Simulation summary

| Compound | Symmetry | Theory | Principal component of the electric field gradient at the tin site [×10²¹ V/m²] | Asymmetry parameter of the electric field gradient at Sn |
|---|---|---|---|---|
| Co$_3$SnTe$_5$ | P2/m | r2SCAN meta-GGA | 17.2 | 0.65 |